Simulation summary

With r2SCAN+rVV10, we obtain for zinc-doped Hf₀.₅Zr₀.₅O₂, monoclinic P21/c polymorph, 9.38% cation-site substitution, 4.69% of O sites vacant as compensation (zero pressure, one Zr₁₅Hf₁₄Zn₃O₆₁ SQS) a mean strain-clamped static permittivity, electronic plus ionic of 18.3, a smallest principal component of the clamped static dielectric tensor of 15.9, an intermediate principal static dielectric constant at constant strain of 19.1 and an ε_max^S (static, largest principal value) of 19.8.
Calculations on rock-salt MgO with 1 Be for Mg in 16 formula units ((001) film at -2% biaxial strain, space group Cm, pseudocubic axes a ≤ b, single domain at 0 K and fixed strain) with LDA (remark: the same calculation in r2SCAN+rVV10 missed its lab check; r2SCAN+rVV10 misses the rise in permittivity seen in real (Be,Mg)O films) yield an average static dielectric constant of 10.6, a static dielectric constant perpendicular to the film of 12.0, a static relative permittivity along the a axis of 9.88, a total (electronic + ionic) dielectric constant along b of 9.88 and a static dielectric tensor component ε_cc of 12.0.
Calculations on TiO₂:Sc (rutile, 2 Sc_Ti + 1 V_O in 8 f.u.) (lowest-energy ordering found, (110) film commensurate with its SnO₂ substrate, monoclinic Cm, ideal rutile axes chosen so that a ≤ b, single domain, mechanically clamped response at 0 K) with LDA (remark: the same calculation in r2SCAN+rVV10 missed its lab check; for one orientation of the dopants; undoped rutile TiO2 comes out much too soft) yield an average static dielectric constant of 59.8, a static dielectric constant perpendicular to the film of 27.7, a static relative permittivity along the a axis of 49.5, a total (electronic + ionic) dielectric constant along b of 49.9 and a static dielectric tensor component ε_cc of 80.0.
With r²SCAN, we obtain for calcium-doped HfO₂, monoclinic P21/c polymorph, 6.25% cation-site substitution, 3.12% of O sites vacant as compensation (Hf₃₀Ca₂O₆₂ SQS supercell, one configuration, matched to the polar phase's (001) plane at +2% biaxial strain, own lowest-energy orientation) (remark: not checked against measurements) a mean strain-clamped static permittivity, electronic plus ionic of 17.4, an ε_r,⊥ (static, clamped), long axis and twofold axis in the film's plane of 19.3, an average ion-clamped dielectric constant ε_∞ of 4.42, a smallest principal component of the clamped static dielectric tensor of 15.1, an intermediate principal static dielectric constant at constant strain of 17.7 and an ε_max^S (static, largest principal value) of 19.4.
With HSE06, we obtain for monoclinic (P21/c) ZrO2 with S on 3.12% of the anion sites (stress-free, Zr32O62S2 cell) a mean strain-clamped static permittivity, electronic plus ionic of 20.7, a smallest principal component of the clamped static dielectric tensor of 17.2, an intermediate principal static dielectric constant at constant strain of 21.6 and an ε_max^S (static, largest principal value) of 23.2.
Calculations on the perovskite phase of SrSnO₃ (biaxially strained (110) film, ε = -2%, Pnma structure, a_pc ≤ b_pc, single domain, clamped (constant strain), T = 0 K) with r2SCAN+rVV10 with PBEsol's Born charges and ε∞ (remark: not checked against measurements) yield an average static dielectric constant of 14.2, a static dielectric constant perpendicular to the film of 15.9, a static relative permittivity along the a axis of 14.6, a total (electronic + ionic) dielectric constant along b of 14.6 and a static dielectric tensor component ε_cc of 13.4.
Calculations on t-Hf₀.₅Zr₀.₅O₂:Gd (P42/nmc) with 6.25% Gd on the cation sublattice and 1.56% charge-compensating V_O on the O sublattice (Hf₁₅Zr₁₅Gd₂O₆₃ SQS supercell, one configuration, matched to the polar phase's (001) plane at +1% biaxial strain, own lowest-energy orientation) with r²SCAN (remark: the same calculation in r2SCAN+rVV10 missed its lab check; the tetragonal cell is distorted, and is tetragonal only on average) yield a mean strain-clamped static permittivity, electronic plus ionic of 32.1, an ε_⊥ at constant strain (4-fold axis in-plane) of 38.9, a smallest principal component of the clamped static dielectric tensor of 21.0, an intermediate principal static dielectric constant at constant strain of 35.3 and an ε_max^S (static, largest principal value) of 40.0.
Calculations on polar orthorhombic (Pca21) Hf0.5Zr0.5O2 with Sc on 6.25% of the cation sites and compensating vacancies on 1.56% of the O sites ((111) film at -1% biaxial strain, one quasi-random Hf15Zr15Sc2O63 cell) with LDA (remark: not checked against measurements) yield a mean strain-clamped static permittivity, electronic plus ionic of 22.0, a static dielectric constant perpendicular to the film plane at constant strain of 22.3, an average ion-clamped dielectric constant ε_∞ of 5.29, an ε_11^S (static, a = long axis) of 19.4, a static dielectric constant along b at fixed strain of 23.4 and a static dielectric constant parallel to the polarization axis c at constant strain of 23.4.
Calculations on anatase-phase TiO₂ with 1 In substituted for Ti and 1 H inserted interstitially in a cell of 8 formula units (most stable configuration found, fully relaxed cell, monoclinic Cm, parent anatase axes with a ≤ b, monodomain, constant strain, T = 0 K) with r2SCAN+rVV10 with PBEsol's Born charges and ε∞ (remark: this method missed its lab check) yield an average static dielectric constant of 54.3, a static relative permittivity along the a axis of 75.7, a total (electronic + ionic) dielectric constant along b of 61.7 and a static dielectric tensor component ε_cc of 25.4.
Calculations on (Sc, Ta) co-doped anatase TiO₂ (1 Sc_Ti + 1 Ta_Ti in 8 f.u.) (lowest-energy configuration in the search, zero-stress geometry, symmetry P4̄2m, a ≤ b along the parent anatase axes, single-domain crystal at constant strain, 0 K) with r2SCAN+rVV10 with PBEsol's Born charges and ε∞ (remark: this method missed its lab check) yield an average static dielectric constant of 63.7, a static relative permittivity along the a axis of 84.8, a total (electronic + ionic) dielectric constant along b of 84.8 and a static dielectric tensor component ε_cc of 21.7.
With LDA, we obtain for La,Y-codoped polar orthorhombic (Pca2_1) HfO₂ with La on 6.25% and Y on 6.25% of the cation sites and compensating vacancies on 3.12% of the O sites (zero pressure, one Hf₂₈La₂Y₂O₆₂ SQS) a mean strain-clamped static permittivity, electronic plus ionic of 24.6, an ε_11^S (static, a = long axis) of 20.3, a static dielectric constant along b at fixed strain of 24.1 and a static dielectric constant parallel to the polarization axis c at constant strain of 29.4.
Calculations on HfO₂ (polar orthorhombic, No. 29) doped with Sc and Ta on 3.12% and 3.12% of the cation sites respectively (zero pressure, one Hf₃₀ScTaO₆₄ SQS) with PBEsol yield a mean strain-clamped static permittivity, electronic plus ionic of 22.6, an ε_11^S (static, a = long axis) of 20.2, a static dielectric constant along b at fixed strain of 25.1 and a static dielectric constant parallel to the polarization axis c at constant strain of 22.6.